Compound & Space group & Case & Method & Remark & Result \\
\hline
NbCuAl & Imma & - & r²SCAN & - & calculated density 7.000 g/cc; mean nearest-neighbor separation 2.609 angstrom; lattice constant a 4.926 angstrom; lattice constant b 5.080 angstrom; c 6.956 angstrom; mean distance between the niobium site and the 16 closest atoms 2.949 angstrom \\
Ag$_2$TeCl$_6$ & R$\bar{3}$ & +1% biaxial strain in the (11-20) plane & rev-vdW-DF2 & - & E(ε) − E(0) 0.268 meV/atom; avg. in-plane stress (+ = tension) 0.218 GPa \\
Ni$_6$CuAu & P2/m & - & r²SCAN & - & net spin moment 0.5 μB per atom \\
ScInSe$_2$ & P$\bar{3}$m1 & - & PBEsol & - & single-crystal elastic constant C44 18.26 GPa; Hill-averaged Poisson ratio 0.295; polycrystalline P-wave velocity 3.759 km/s; v$_t$ (polycrystal) 2.026 km/s; θ$_D$^el 231.5 K \\
V$_6$NO & R$\bar{3}$ & on the lattice of Ti6NO & LDA & - & density of states N(E) averaged over approximately E$_F$ ± 0.2 eV 1.232 states/eV per atom \\
YNi4B & P6/mmm & +1% biaxial strain in the (0001) plane & r²SCAN & - & (0001) out-of-plane strain -0.648 % \\
ThSi2-type YSi2 & I41/amd & - & HSE06 & doubtful: it includes the strain energy of another functional's geometry & heat of formation -0.6 eV per atom \\
Ba$_3$ScAlO$_6$ & Cmmm & - & HSE12s & - & calculated E$_{gap}$ 3.0 eV \\
FeRh$_4$AuGa$_2$ & P4/mmm & - & PBEsol & - & density of states N(E) averaged over approximately E$_F$ ± 0.2 eV 0.648 states/eV per atom; spin polarization near E$_F$ -18.74 %; maximum spin magnetic moment on a single atom 3.128 Bohr magnetons \\
HfTiPd4 & P4/mmm & - & r²SCAN & - & calculated E$_{gap}$ 0.0 eV \\
PdSiSe & Pca2$_1$ & - & r²SCAN & - & θ$_D$^el 386.0 K \\
RuRh$_2$In$_3$ & I4/mmm & +1.5% biaxial strain in the (001) plane & r²SCAN & - & lattice constant a 4.600 angstrom; c 18.97 angstrom; calculated density 10.78 g/cc; mean nearest-neighbor separation 2.784 angstrom; minimum first-shell distance around Rh 2.782 angstrom; distance from rhodium to the furthest atom in its first coordination sphere 2.798 angstrom \\
Al5P2Bi3 & Imm2 & - & LDA & - & density of states N(E) averaged over approximately E$_F$ ± 0.2 eV 0.026 states/eV per atom \\
NbTiCSi & R3m & - & r²SCAN & - & volume per atom 14 A^3/atom \\
ErFeC$_2$ & Amm2 & - & PBEsol+SOC & - & density of states N(E) averaged over approximately E$_F$ ± 0.2 eV 1.933 states/eV per atom; maximum spin magnetic moment on a single atom 2.438 Bohr magnetons; largest magnitude of the atomic orbital moment μ$_L$ 3.711 Bohr magnetons \\
Hf$_3$PdCoAgAl$_3$ & P$\bar{6}$ & - & PBEsol & - & heat of formation -0.5 eV per atom \\